MnFeRhGe (manganese iron rhodium germanide) (F-43m) (-2.4% biaxial strain in the (111) plane, other dimensions held) was studied in PBEsol, where its magnetization M equals 1.0 μB/atom.